Computed values

compound	symmetry	case	method	result
ordered W$_{0.25}$Mo$_{0.75}$S$_2$	Pmm2	-	LDA	hole mass (harmonic mean over directions) 0.762 m_e
GeTe	-	2D sheet	LDA	hole mass (harmonic mean over directions) 0.088 m_e; mean in-plane Young's modulus of the sheet 52.24 N/m